Simulation summary

α-aluminum(III) oxide, pair made of calcium incorporated on the aluminum sublattice and the aluminum vacancy, charge -3, spin 1/2, about C1 symmetry, nucleus: Al with 6 O at 1.82 to 1.97 Å, 3.86 Å from the atom with the most spin by DFT-HSE06 (remark: the isotropic part lacks core polarization) -> isotropic hyperfine parameter a for ²⁷Al 15.1 MHz, ²⁷Al anisotropic hyperfine constant b (A∥ = a + 2b) 3.85 MHz
aluminium nitride, zinc incorporated on the aluminum sublattice, charge 0, spin 1/2, about C3v symmetry, nucleus: Al with 4 N at 1.89 to 1.90 Å, 4.91 Å from the atom with the most spin, mean of 3 alike by r2SCAN on HSE06 geometries (remark: the isotropic part lacks core polarization) -> isotropic hyperfine parameter a for ²⁷Al 0.90 MHz, ²⁷Al anisotropic hyperfine constant b (A∥ = a + 2b) 1.16 MHz